First-principles data

Compound; Symmetry; Functional; Volume [Å³/atom]
HfTi2GaB; P4/mmm, no. 123; DFT-HSE06; 16.2
LiSnP; P63mc; DFT-r2SCAN; 20.8